Ag6NAs (P-6m2) by PET-OMat-S (machine-learned potential) => volume 18 Å³/atom
tetragonal V2Se5 (I4/mmm, No. 139) by PET-OMat-S (machine-learned potential) => volume 35 Å³/atom